Computed values

- bare Ru(0001), reaction [C2H5O]* + Hf(NEtMe)4 → NEtMe* + [C2H5O]Hf(NEtMe)3 (Hf(NEtMe)4 = tetrakis(ethylmethylamido)hafnium) at a full inhibitor layer of ethanol (bound by EtOH → C2H5O* + ½ H2; 5.7 per nm²), 1.57 nm² cell, gas at 10 Pa: transition-state theory on r2SCAN+rVV10 (remark: not checked against measurements; an unconfirmed saddle; with estimated vibrations) log10(A / s⁻¹) for the reaction from the adsorbed state at 250 °C 9.7, base-10 logarithm of the unimolecular rate constant from the adsorbed state in s⁻¹ at 250 °C -9.6
- anti-aligned HfS$_{2}$ bilayer in the AbC AcB registry, sites lettered from the bottom, anions in capitals, in an applied vertical field D/ε0, positive upward, atoms held fixed, steps are vacuum above minus below, without the applied field's own drop: HSE06 on r2SCAN+rVV10 geometries (remark: not checked against measurements) electrostatic potential jump at a displacement field of -2 V/nm -1814.1 mV, electrostatic potential jump at a displacement field of 0 V/nm 24.3 mV, electrostatic potential jump at a displacement field of 2 V/nm 1863.3 mV
- *CH$_{2}$CO → *CHCO + *H over Co(0001): r2SCAN+rVV10//rev-vdW-DF2 (remark: not checked against measurements) ΔE of reaction with adsorbates at infinite separation -0.62 eV
- Ti (titanium) in P6$_{3}$/mmc, B bound to a monovacancy, B next to 12 Ti: r2SCAN meta-GGA B LVM energy (lowest of 3 modes, fixed host) 23 meV, B vibrational energy ħω (middle of three modes, frozen host lattice) 23 meV, highest of the three localised-mode energies of boron (frozen host) 33 meV
- NH3 adsorbed on amorphous SiO2 with 2.1 OSiMe3 and 2.1 OH per nm², coverage 0.69 per nm², intact: RPBE-D3//r2SCAN+rVV10 (remark: not checked against measurements; distant slab atoms move, so it may depend on the cell's size; one small patch, and a learned potential made the glass; the surface is metastable, as it has a lower form) electronic adsorption energy ΔE$_{ads}$, exothermic negative -0.60 eV
- clean (110) surface of tungsten, tetrakis(dimethylamido)hafnium adsorbed on a full inhibitor layer of methoxytrimethylsilane (bound by SiMe3(OMe) → SiC4H11O* + ½ H2; 2.7 per nm²), less one molecule per cell,, 1.48 nm² cell: r2SCAN+rVV10 minimum interatomic distance between H of the adsorbed molecule and W of the substrate surface 2.50 Å, Δz of the precursor's Hf from the undisturbed layer's top heavy atom, positive above it 1.2 Å, Q$_{Bader}$(adsorbate) -0.06 e
- GeF$_{4}$⁻ formation through loss of neutral H$_{2}$O in DEA to gaseous GeF$_{4}$(OH$_{2}$): B2GP-PLYP-D3(BJ)//ωB97X-D3(BJ) (remark: not checked against measurements) thermochemical threshold at 0 K -1.11 eV
- gas-phase dipolar dissociation e⁻ + W(CO)$_{4}$(N$_{2}$) → W(CO)$_{3}$(N$_{2}$)⁻ + CO⁺ + e⁻: PBE0-D3(BJ)//ωB97X-D3(BJ) (remark: not checked against measurements) thermochemical threshold at 0 K 14.10 eV
- pristine tantalum (110) substrate, surface Ta atom (bonded to H and 10 Ta, and to S of the adsorbate; 0.1 Å above the adsorbate-free surface's top heavy atom) beside reacted EtSH (split into C2H5S (on Ta) and H (on Ta)), coverage 0.81 per nm²: r2SCAN ΔSCF on r2SCAN+rVV10 geometries (remark: its lab check passed, but had no case like this; other products may be lower) Ta 4f7/2 core-level binding energy relative to E$_{F}$ (calibrated against one experimental peak) 22.20 eV, ΔBE(Ta 4f7/2) vs. the substrate peak 0.64 eV, Ta 4f7/2 core-level shift excluding final-state screening, relative to the same line of the substrate 0.73 eV, screening component of the substrate-referenced tantalum 4f7/2 binding-energy shift -0.09 eV
- Hf-doped In$_{2}$O$_{3}$ (Ia-3, 9.5×10²⁰ cm⁻³, 3.12% of In sites substituted), periodic array of neutral dopants, site beside 6 O, at the undoped r2SCAN lattice, site symmetry 2, no spin-orbit coupling: TASK on r2SCAN geometries (remark: the same calculation in HSE06 missed its lab check; another form is close in energy, and other methods may prefer it) Moss–Burstein shift from rigid-band filling of the pure host to the same electron concentration 1.128 eV, optical mass for the same number of electrons added to the frozen bands of the undoped host 0.397 m₀, bare plasma energy for the same number of electrons in the rigid bands of the undoped host 1.82 eV
- Os-Al compound OsAl in Pm$\bar{3}$m, V_Al–H complex, H next to 1 Os and 3 Al, one Os atom moved from its own site to a site of Al: PBEsol on rescaled r2SCAN geometries (remark: not checked against measurements; the lone vacancy reconstructs, with one Os atom moved from its own site to a site of Al) binding energy E$_{b}$ between the vacancy and the H interstitial (zero-point vibrations omitted, positive if binding is favourable) 0.87 eV, H–vacancy binding energy (relative to interstitial H, positive for attraction, with r2SCAN ZPE correction) 0.92 eV
- a-In-Ga-O (cation ratio In:Ga = 1:1), O atom (bonded to 2 In and 1 Ga; 3.21 Å from the defect) at an O vacancy holding one H (charge +1; as H on metal; the missing O was bonded to 3 In; nearest metals In at 2.0 Å, In at 2.2 Å, In at 2.5 Å, Ga at 3.4 Å and In at 3.4 Å): HSE06 on r2SCAN geometries (remark: such values missed their lab check; a learned potential made the glass) ¹⁷O quadrupolar coupling constant C_Q 3.60 MHz